| formula | case | method | remark | harmonic wavenumber [cm-1] |
|---|---|---|---|---|
| (101) surface of α-cristobalite SiO2 with 4.9 Q³ silanols/nm² | loss peak (mostly the O-H stretch of weakly hydrogen-bonded OH bonded to Si; the higher in wavenumber of 2 such) in the infrared difference spectrum (after less before, reacting groups only, field normal to the surface, 20 cm-1 line width) of the step O-H* + Ru(EtCp)(dmpd) → O-Ru(dmpd)* + EtCpH (dmpd = 2,4-dimethylpentadienyl), cell area 1.6 nm² | r²SCAN+rVV10 | such values missed their lab check in r2SCAN+rVV10; the product may have lower forms | 3773 |